Calculated properties

## N2H4* → 2 NH2* on CH2CHCH2-precovered Mo(321) (2.7 CH2CHCH2/nm²), cell cross-section 1.11 nm^2
RPBE//rev-vdW-DF2 results
remark: any barrier to entering the layer is left out
energy of the transition state relative to the gas-phase reactant: -0.12 eV

## SiH3CH3* dissociation to CH3* and SiH3* on the Si-terminated TaSi2(10-12) surface at a precoverage of 15.7 F nm⁻², cell cross-section 1.53 nm^2
optB88-vdW//rev-vdW-DF2 results
remark: the same calculation in rev-vdW-DF2 missed its lab check on clean surfaces' barriers; the layer has a lower arrangement that the search missed; the barrier may be too high, as the path starts above the reactants' lowest state; the surface itself rearranges; counts from the reactant's rearranged layer; the top may be too high, as its layer is in a higher form than the reactant's; the search may have missed a lower arrangement of the layer; may include a further rebuilding of the surface
energy of the transition state relative to the gas-phase reactant: 1.25 eV

## reaction Ru(C6H6)(chd)* → Ru(chd)* + C6H6* on Ru(10-15) precovered with 5.9 CO per nm², 1.69 nm² cell, chd: 1,3-cyclohexadiene
optB88-vdW//rev-vdW-DF2 results
remark: the same calculation in rev-vdW-DF2 missed its lab check on clean surfaces' barriers; the barrier may be too high, as the path starts above the reactants' lowest state; any barrier to entering the layer is left out
energy of the transition state relative to the gas-phase reactant: -3.28 eV

## the reaction H2* → 2 H* on Si-terminated C54-TiSi2(111) precovered with 17.6 H per nm², 1.36 nm² cell
RPBE//rev-vdW-DF2 results
remark: the layer has a lower arrangement that the search missed; the barrier may be too high, as the path starts above the reactants' lowest state; the surface itself rearranges; the layer rearranges into a higher form than its reference, and a lower one may exist; the search may have missed a lower arrangement of the layer; may include a further rebuilding of the surface; DFT didn't follow the whole path
energy of the transition state relative to the gas-phase reactant: 0.70 eV

## reaction Ir(cod)(Cp)* → Ir(cyclo[CCH2CH2CHCHCH2CH2CH])(Cp)* + H* on Ir(111) precovered with 1.2 (Cp) per nm², 1.61 nm² cell, cod: 1,5-cyclooctadiene
r2SCAN+rVV10//rev-vdW-DF2 results
remark: the same calculation in rev-vdW-DF2 missed its lab check on clean surfaces' barriers; any barrier to entering the layer is left out
energy of the transition state relative to the gas-phase reactant: -0.71 eV

## reaction Rh(acac)(cod)* → Rh(cyclo[CH2CH2CHCHCH2CHCHCH])(acac)* + H* on Rh(211) precovered with 11.2 H per nm², 1.78 nm² cell, acac: acetylacetonate, cod: 1,5-cyclooctadiene
rev-vdW-DF2 results
remark: this method missed its lab check on clean surfaces' barriers; any barrier to entering the layer is left out
energy of the transition state relative to the gas-phase reactant: -1.23 eV

## reaction SiH3N(CH3)2* → N(CH3)2* + SiH3* on Si-terminated CoSi2(111) precovered with 3.4 acac per nm², 1.49 nm² cell, acac: acetylacetonate
r2SCAN+rVV10//rev-vdW-DF2 results
remark: the same calculation in rev-vdW-DF2 missed its lab check on clean surfaces' barriers; the layer has a lower arrangement that the search missed; the surface itself rearranges; counts from the reactant's rearranged layer; the top may be too high, as its layer is in a higher form than the reactant's
energy of the transition state relative to the gas-phase reactant: 1.26 eV

## the reaction SiHCl3* → SiCl3* + H* on Si-terminated tetragonal MoSi2(112) precovered with 6.5 Br per nm², 1.24 nm² cell
rev-vdW-DF2 results
remark: this method missed its lab check on clean surfaces' barriers; the layer has a lower arrangement that the search missed; the surface itself rearranges; counts from the reactant's rearranged layer; the top may be too high, as its layer is in a higher form than the reactant's
energy of the transition state relative to the gas-phase reactant: 1.27 eV

## reaction Ru(Me-amd)2(CO)2* → Ru(Me-amd)2(CO)* + CO* on Al-terminated RuAl(100) precovered with 2.5 CH3 per nm², 1.61 nm² cell, Me-amd: N,N'-dimethylacetamidinate
r2SCAN+rVV10//rev-vdW-DF2 results
remark: the same calculation in rev-vdW-DF2 missed its lab check on clean surfaces' barriers; the barrier may be far too high, as the path may not begin at the reactant's lowest pose; the saddle has no imaginary mode on a rigid slab; any barrier to entering the layer is left out; DFT didn't follow the whole path
energy of the transition state relative to the gas-phase reactant: -1.79 eV